According to TASK, an O vacancy with added H near the interface of monoclinic HfO2(001) on amorphous SiO2 (2.0 Å into the amorphous SiO2 from interface 1) (remark: one site in one model; includes a wider rearrangement of the stack; the same calculation in HSE06 missed its lab check) has a trap energy above the monoclinic HfO2 valence band, +1/-1 transition of 4.58 eV. At the HISS level, an As dangling bond (backed by two Ga) with O in place of the As near the interface of Al2O3 on As-terminated GaAs(001) (0.7 Å into the GaAs from interface 1, the upper As-terminated (001) face of GaAs against Al2O3) (remark: one site in one model; shallow levels aren't counted; the carrier is trapped on other atoms nearby) shows a thermodynamically stable charge state for EF at the GaAs valence band maximum of 1 e and a q (EF at GaAs CBM) of 0.00 e. At the hybrid DFT (HSE06) level, a Mn-for-Ga substitution in GaN (charge +1, spin 3/2, about Cs symmetry, nucleus: Mn with 4 N at 1.87 to 1.91 Å, part of the defect and with the most spin) (remark: transition-metal guests' couplings missed their lab check; the orbital term is left out, and may be large) shows a smallest-magnitude principal value of the ⁵⁵Mn hyperfine tensor of -49.5 MHz, a principal value of A(⁵⁵Mn) with the second-largest magnitude of -67.3 MHz, a largest-magnitude principal value of the ⁵⁵Mn hyperfine tensor of -142 MHz and a core-polarisation part of the ⁵⁵Mn Fermi contact term of -255 MHz. At the r²SCAN+rVV10 level, the band of the bend of OH bonded to Si (mixed with the Si-O stretch of OH bonded to Si; motion of the slab's own bonds; the lower in wavenumber of 2 such; 4 modes per cell) at the reacting site before the step O-MoOCl3* + NH3 → O-MoOCl2(NH2)* + HCl (earlier: MoOCl4 binds at O-H and loses Cl as HCl) on alpha-cristobalite SiO2 (101) surface carrying 4.9 × 10¹⁴ single silanols/cm² (1.6 nm² cell) (remark: such values missed their lab check in r2SCAN+rVV10) shows a position of the band's lowest-lying mode in the harmonic approximation of 865 1/cm, a harmonic vibrational frequency of the band's highest mode of 906 1/cm, a harmonic infrared absorption frequency for surface-normal polarisation of 902 1/cm and a harmonic vibrational wavenumber for polarisation in the surface plane of 881 1/cm. At the PBEsol ΔSCF on HSE06 geometries level, an O atom (bonded to 1 Hf at 2.07 Å and 3 In at 2.15 to 2.41 Å; bonded to the added Hf; 2.4 Å into the bixbyite In2O3 from the interface) at Hf on In's site with added H (charge +2; 3.6 Å into the bixbyite In2O3 from the interface) in a stack of amorphous-Al2O3/bixbyite-In2O3(001) stack (remark: atoms' shifts narrowly missed their lab check; one small model of the interface) shows an O 1s core-level shift relative to the same atom in the defect-free structure of 0.79 eV, an initial-state term of ΔEB(O 1s) relative to the same atom in the defect-free model of 0.74 eV and a final-state component of the O 1s CLS vs. the same atom in the defect-free cell of 0.05 eV. According to PBEsol on r²SCAN geometries, vacancy-mediated Cd diffusion in ScAl (Pm-3m, no. 221) (on Al's site, paired with a vacancy of Al) (remark: not checked against measurements; the whole cell distorts, so it may depend on the cell's size; an upper bound; activation energies built on it missed their lab check) has an Em (3D) of 2.62 eV and a highest saddle-point energy for solute jumps, relative to the most stable solute–vacancy pair of 2.42 eV. According to ωB97X-D3(BJ), gaseous NbCl5(NCMe)⁺ (doublet, cation of: (acetonitrile)pentachloroniobium) has a largest ∠Cl–Nb–N of 174 degrees. According to rev-vdW-DF2, an ordered monolayer of the sulfonic acid C8H18O3S (R-SO3H → RSO3* + H*, R = octyl, H* on a surface anion) on bare tetragonal SrTiO3(001), TiO2-ended (remark: this kind of calculation missed its lab check) has a most favourable monolayer density in terms of energy per molecule (of 2.2, 3.3 and 4.95) of 3.30 molecules/nm².